Calculated properties

Formula & Symmetry & System & Functional & Remark & Result \\
\hline
ScNbMn$_2$ & P4/mmm, tetragonal & - & MGGAC & doubtful & mean Fermi velocity 3.197 10⁵ m/s \\
L12 PtCu$_3$ & - & -3% uniaxial strain along [110] & r2SCAN+SOC & doubtful & mean Fermi velocity 5.276 10⁵ m/s \\
BaGe2 & P6/mmm & - & DFT (PBEsol) & doubtful & mean Fermi velocity 5.040 10⁵ m/s \\
MgAg$_2$Zn & P4/mmm, tetragonal & - & HSE06 hybrid DFT & doubtful & mean Fermi velocity 12.62 10⁵ m/s \\
L12 VRh$_3$ & - & +1.6% biaxial strain in the (001) plane & MS-PBEl & - & mean Fermi velocity 5.008 10⁵ m/s; energy relative to the unstrained cell 10.64 meV/atom; mean in-plane stress, positive in tension 7.103 GPa \\
CsCl-type CoSi & Pm-3m & - & r2SCAN meta-GGA & - & mean Fermi velocity 2.560 10⁵ m/s; spin polarisation near the Fermi level -65.54 %; largest spin moment on one atom 0.943 μB \\
CsCl-type lead sulphide & - & at 6 GPa & HSE06 hybrid DFT & - & mean Fermi velocity 5.336 10⁵ m/s \\
MoP$_2$ (molybdenum diphosphide) & P6/mmm, hexagonal & - & HSE06 hybrid DFT & doubtful & mean Fermi velocity 7.351 10⁵ m/s \\
V$_2$Cu & Fmmm, orthorhombic & +2.4% biaxial strain in the (001) plane, other dimensions held & WC & - & mean Fermi velocity 3.190 10⁵ m/s; energy relative to the unstrained cell 17.33 meV/atom; mean in-plane stress, positive in tension 8.520 GPa \\
omega-phase titanium & - & - & HSE06 hybrid DFT & - & mean Fermi velocity 2.275 10⁵ m/s \\
3R-NbS2 & R3m & +2% uniaxial strain along [11-20] & rev-vdW-DF2 & - & mean Fermi velocity 2.244 10⁵ m/s; energy relative to the unstrained cell 3.335 meV/atom; uniaxial stress, positive in tension 2.865 GPa \\
alpha-wolfram & - & -0.75% uniaxial strain along [111] & DFT-LDA & - & mean Fermi velocity 8.042 10⁵ m/s \\
NiAs-type ScTe & P63/mmc & +0.75% shear strain between [1-100] and [11-20] & MS2 & doubtful & mean Fermi velocity 3.123 10⁵ m/s \\
TaNbN$_2$ & P-3m1, trigonal & +1.5% biaxial strain in the (11-20) plane, other dimensions held & optB88-vdW & doubtful & mean Fermi velocity 4.090 10⁵ m/s \\
BaSn & Cmcm, orthorhombic & - & r2SCAN meta-GGA & - & mean Fermi velocity 3.250 10⁵ m/s; energy relative to the P63/mmc structure -232.4 meV/atom \\
NbPt$_3$ & I4/mmm, tetragonal & +2.4% biaxial strain in the (001) plane & DFT-LDA & - & mean Fermi velocity 4.386 10⁵ m/s \\
Sr2PdCd & P4/mmm & - & AM05 & doubtful & mean Fermi velocity 5.308 10⁵ m/s \\
hcp Ru & P63/mmc & - & DFT-LDA & doubtful & mean Fermi velocity 6.473 10⁵ m/s \\
Y$_2$ZnSi & P4/mmm, tetragonal & on the lattice of La2ZnSi & rVV10+U & - & mean Fermi velocity 3.530 10⁵ m/s \\
Fe$_3$Ni & Immm, orthorhombic & - & DFT (PBEsol) & - & mean Fermi velocity 2.555 10⁵ m/s; spin polarisation near the Fermi level -47.49 %; largest spin moment on one atom 2.549 μB \\
AuAgIn$_2$ & P3m1, trigonal & at 3 GPa & TPSS & doubtful & mean Fermi velocity 9.661 10⁵ m/s \\
Ti3Sn & Pm-3m & +1.6% biaxial strain in the (001) plane & r2SCAN meta-GGA & - & mean Fermi velocity 1.856 10⁵ m/s; energy relative to the unstrained cell 2.703 meV/atom; mean in-plane stress, positive in tension 1.271 GPa \\
AsCu3 & Pm-3m & - & HSE06 hybrid DFT & doubtful & mean Fermi velocity 11.73 10⁵ m/s \\
AgPd2Zn & Fm-3m & - & DFT-LDA & doubtful & mean Fermi velocity 9.307 10⁵ m/s \\